* orthorhombic AuCuSn2 (No. 51): PBE+D3 (remark: doubtful: it includes the strain energy of another functional's geometry) enthalpy of formation -0.06 eV per atom
* monoclinic Cd4SSeTe2 (No. 6): r²SCAN (remark: doubtful: it includes the strain energy of another functional's geometry) enthalpy of formation -0.63 eV per atom
* orthorhombic In2Se2HI (No. 25): LDA (remark: doubtful: it includes the strain energy of another functional's geometry) enthalpy of formation -0.17 eV per atom
* monoclinic Re4S5Se3 (No. 6): optB88-vdW enthalpy of formation -0.42 eV per atom
* cubic PdSnSe (No. 198): PBE enthalpy of formation -0.47 eV per atom
* orthorhombic ZrSi (No. 65): r²SCAN enthalpy of formation -0.56 eV per atom [measured: ZrSi (phase not stated): formation enthalpy -155 kJ/mol (298 K)]
* triclinic FeNiMn4O8 (No. 1): PBE+U enthalpy of formation -1.81 eV per atom
* rhombohedral PbZnGeS4 (No. 160): PBE+D3(BJ) enthalpy of formation -0.36 eV per atom
* tetragonal Co4AgCu3 (No. 139): LDA (remark: doubtful: it includes the strain energy of another functional's geometry) enthalpy of formation 0.32 eV per atom
* NiMn3O7 (R-3): PBE+U enthalpy of formation -1.70 eV per atom
* hexagonal MoC (No. 186): PBE (remark: doubtful: it includes the strain energy of another functional's geometry) enthalpy of formation 0.12 eV per atom [measured: MoC (phase not stated): formation enthalpy -28.5 kJ/mol (298.15 K)]
* cubic MnPtAgGe (No. 216): MACE-MPA-0 (machine-learned potential) enthalpy of formation -0.09 eV per atom
* monoclinic In4PAs2Sb (No. 6): PBEsol enthalpy of formation -0.14 eV per atom
* tetragonal Cd2PCl (No. 99): PBE (remark: doubtful: it includes the strain energy of another functional's geometry) enthalpy of formation -0.32 eV per atom
* Hf4C3N (R-3m): SevenNet-l3i5 (machine-learned potential) enthalpy of formation -1.25 eV per atom
* rhombohedral SnAs2Se2Te2 (No. 160): SevenNet-l3i5 (machine-learned potential) (remark: doubtful: it includes the strain energy of another functional's geometry) enthalpy of formation -0.14 eV per atom